First-principles data

1. low-density a-InGaZnO4 (ρ = 5.53 g/cm³), O atom (bonded to 1 In, 1 Ga and 1 Zn; 3.22 Å from the defect) at interstitial H (charge -1; as H on metal; nearest metals Zn at 1.6 Å, Zn at 1.7 Å, Zn at 2.5 Å, Zn at 2.9 Å and Zn at 3.1 Å): r²SCAN (remark: such values missed their lab check; a learned potential made the glass; usually not the lowest form at this charge; includes a lasting rearrangement of the glass) ¹⁷O quadrupolar coupling constant C_Q 5.01 MHz, quadrupolar asymmetry parameter η_Q 0.48